DFT results

Q: What does PBEsol ΔSCF on r2SCAN+rVV10 geometries give for a Cl atom (bonded to Ta; Cl-Ta 2.33 Å) of intact adsorbed TaCl5 on hydroxylated monoclinic HfO2(-111), with 2.3 terminal OH and 2.3 bridging OH per nm² (coverage 0.76 per nm²) (remark: its lab check passed, but had no case like this; a bond of the surface opens)?
A: The E_B(Cl 2p3/2) (adsorbate-free surface E_vac = 0, calibrated to one experimental line) is 203.63 eV.